{"formula": "BaLa2Te3", "sg": "#164", "xc": "r2SCAN+rVV10", "reflectivity at 450 nm [%]": 16, "reflectivity at 550 nm [%]": 13, "reflectivity at 633 nm [%]": 17, "reflectivity at 650 nm [%]": 18}